Simulation summary

When the (11-20) surface of In5N4P in R3m (5.4 Å film) is calculated with HSE12, the electron affinity is 4.30 eV. We ran DFT (r2SCAN) on the (112̄0) surface of Ti₆NO₂ in P3̄1m (5.1 Å film) and found that its work function is 3.44 eV. When the (11-20) surface of GaAl5 in P-6m2 (5.7 Å film) is calculated with HISS+SOC (remark: doubtful), the work function is 4.02 eV. When the (010) surface of Cd4ZnSe2Te3 in Imm2 (6.6 Å film) is calculated with hybrid DFT (HSE06), the mean distance to the nearest neighbour is 2.662 Å, the distance between the film's outermost nuclei is 5.015 Å and the shortest distance between two atoms is 2.605 Å. We ran SOGGA11 on tantalum-site molybdenum (Mo_Ta) (3-fold site) in Ta₃AlC₂ MAX phase (1 in 24) and found that its density of states within about 0.4 eV of the Fermi level is 0.217 states/eV per atom. When the (110) surface of full-Heusler TiCo₂Si (8.0 Å film) is calculated with vdW-DF2 (remark: doubtful), the work function is 4.59 eV. We ran r2SCAN+SOC on a neutral Nb vacancy (site 1 of 3) in Nb7Rh in R-3m (32-atom cell) and found that its density of states within about 0.4 eV of the Fermi level is 0.932 states/eV per atom. When MnPt₂Al in P4/mmm is calculated with PBEsol+SOC (remark: not the ground state), the net magnetic moment is 1.06 μB per atom.